We ran vdW-DF3-opt1 on Sc2Pd2Ga [Immm] and found that its electronic density of states near the Fermi level (within about 0.2 eV) is 0.698 states/eV per atom.
We ran HSE06 on In2Se [Cmcm] (remark: doubtful: it includes the strain energy of another functional's geometry) and found that its formation energy is -0.34 eV atom⁻¹.
When tetragonal NaAg₂Cl₃ [I4/mmm] is calculated with PBEsol, the elastic stiffness c13 is 33.88 GPa, the elastic stiffness c33 is 72.15 GPa, the elastic stiffness c44 is 8.65 GPa, the Poisson's ratio (Voigt–Reuss–Hill average) is 0.383, the longitudinal wave speed c_L in a polycrystal is 3.602 km/s and the transverse elastic wave velocity in the polycrystal is 1.568 km/s.
We ran r²SCAN on the neutral point defect V_Ti (15-fold site) in monoclinic Ti₁₀ZnSb₅ [C2] (32 atoms/cell) and found that its avg. 1NN radial relaxation around the defect (+ outward, − inward) is 0.013 Å and its maximum change in position of a host atom is 0.110 Å.
We ran HSE06 on tetragonal MgPbP₂ [I4̄2d] and found that its V/N is 26.2 Å³ per atom.
We ran PBEsol on tetragonal Ca₄BiTe₂Br(1 0 0) surface [I4/mmm] (slab thickness = 6.3 Å) and found that its surface energy γ is 0.34 J m-2.
We ran r²SCAN on cubic TmFe₄Cu₃O₁₂ [Im3̄] (remark: doubtful) and found that its electronic density of states near the Fermi level (within about 0.4 eV) is 0.422 states/eV per atom, its near-E_F spin polarization is -35.68 % and its highest spin magnetic moment among all atomic sites is 3.329 Bohr magnetons.
When an isolated sheet of orthorhombic CdSn₂S₃ [Imm2] (1 monolayer) is calculated with r²SCAN+rVV10 (remark: doubtful: it relaxed to a cell whose proportions differ from the given one's by over 8%), the ionization potential is 5.02 eV.
We ran PBEsol on orthorhombic TaSbO₅ [Pmc2₁] (remark: doubtful: a reported test of magnetic order or of stability may not show what is said of it) and found that its relative permittivity ε_r (electronic contribution, averaged over directions) is 4.679.
We ran r²SCAN on the point defect Zn_Cu in orthorhombic BaYCuTe₃ [Cmcm] (25% Zn-doped) and found that its calculated largest E_g near the Fermi energy is 0.929 eV and its calculated HOMO-LUMO energy gap ΔE_HL is 0.000 eV.
We ran r²SCAN on LaRhCoAs2 [P4/nmm] and found that its a is 4.242 Å and its c is 9.628 Å.
We ran r²SCAN on the (111) surface of UAl3 [Pm-3m] (12.2 Å film) (remark: not the ground state; doubtful) and found that its surface energy γ is 1.51 J m-2.
We ran LDA on the neutral point defect Zn_Bi in cubic CuZnBi [F4̄3m] (24 atoms/cell) and found that its electronic density of states near the Fermi level (within about 0.4 eV) is 0.351 states/eV per atom.
We ran PBEsol on tetragonal FeCo₅Ni₂(1 0 0) surface [I4/mmm] (slab thickness = 6.9 Å) and found that its work function φ is 4.76 eV.
When the point defect Al_Ge (4-fold site) in orthorhombic Sr₂MgRh₄Ge₃ [C222] (1 of 9 replaced) is calculated with PBEsol, the electronic density of states near the Fermi level (within about 0.4 eV) is 0.405 states/eV per atom.
We ran GAM on the neutral point defect W_Al in trigonal W₅AlN₆ [P3m1] (48 atoms/cell) and found that its electronic density of states near the Fermi level (within about 0.4 eV) is 0.527 states/eV per atom.
We ran HSE06 on cubic Ba₂YSnO₆ [Fm3̄m] and found that its electronic density of states near the Fermi level (within about 0.4 eV) is 0.617 states/eV per atom, its Hill-averaged shear modulus G_H is 62.10 GPa, its modulus of elasticity (Hill average) is 161.0 GPa, its elastic stiffness c11 is 250.1 GPa, its elastic stiffness c12 is 72.25 GPa and its elastic stiffness c44 is 48.67 GPa.
We ran HSE06 on monoclinic CsCo₃O₆ [C2/m] and found that its calculated E_gap is 0.00 eV.
When trigonal TaMoAs₂ [P3̄m1] is calculated with r²SCAN, the formation energy is -0.37 eV atom⁻¹.
When the (100) surface of Ag4Zn5 [I4/mmm] (4.1 Å film) is calculated with r²SCAN, the electronic density of states near the Fermi level (within about 0.2 eV) is 0.480 states/eV per atom.
We ran HSE06 on tetragonal Sr₂MnCu₃As₄ [P4̄m2] (remark: not the ground state) and found that its electronic density of states near the Fermi level (within about 0.4 eV) is 0.133 states/eV per atom, its near-E_F spin polarization is 21.86 % and its highest spin magnetic moment among all atomic sites is 4.448 Bohr magnetons.
When the neutral point defect V_Ti in tetragonal HfTi₄N₄ [I4/m] (36-atom cell, μ_i = μ_i(pure element)) is calculated with PBEsol, the energy of formation is 3.72 eV.
We ran HSE06 on monoclinic Au₃Ag₆In₂(1 0 0) surface [C2/m] (slab thickness = 8.7 Å) (remark: doubtful) and found that its electronic density of states near the Fermi level (within about 0.2 eV) is 0.214 states/eV per atom.
We ran optB88-vdW on monoclinic SrSn₂Te₃ [C2/m] and found that its calculated largest E_g near the Fermi energy is 0.695 eV and its calculated HOMO-LUMO energy gap ΔE_HL is 0.695 eV.
When the (001) surface of VP4 [C2/m] (19.5 Å film) is calculated with optB86b-vdW (remark: doubtful: it includes the strain energy of another functional's geometry), the surface energy γ is 1.57 J m-2.
We ran PBEsol on monoclinic MgMnBi₂S₄Br₂ [C2/m] (remark: not the ground state) and found that its formation energy is -0.81 eV atom⁻¹.
We ran r²SCAN+rVV10 on Mn substituting for Pt in HfPtSi [Pnma] (1 in 8) and found that its calculated HOMO-LUMO energy gap ΔE_HL is 0.000 eV.
We ran HSE06 on the (001) surface of CaMgS2 [Cmcm] (8.2 Å film) and found that its surface energy γ is 0.32 J m-2.
When monoclinic PbCd₃Se₂S₂ [Cm] is calculated with LDA, the V/N is 26.3 Å³ per atom.
We ran HSE06 on the neutral point defect Ni_Y in rhombohedral Y₂IrNi₃ [R3̄m] (24 atoms/cell) and found that its electronic density of states near the Fermi level (within about 0.4 eV) is 0.608 states/eV per atom.
Measurements on undoped MgTe (β, wurtzite, P63mc) find a band gap of 3.49 eV (direct). We ran HSE06 on the point defect Pd_Mg in wurtzite magnesium telluride (1 of 36 replaced) and found that its calculated largest E_g near the Fermi energy is 1.774 eV, its total spin magnetic moment of the cell is 2 Bohr magnetons and its highest spin magnetic moment among all atomic sites is 0.841 Bohr magnetons.
We ran v2-sregTM on tetragonal Y₃CBi(1 0 0) surface [P4/mbm] (slab thickness = 3.4 Å) and found that its electronic density of states near the Fermi level (within about 0.2 eV) is 0.940 states/eV per atom.